Computed values

Crystal & Symmetry & Theory & Bulk modulus [GPa] \\
\hline
WMoS$_2$Se$_2$ & P-6m2, No. 187 & rev-vdW-DF2 & 54 \\
MoGeSi & I4mm, No. 107 & r2SCAN meta-GGA & 195 \\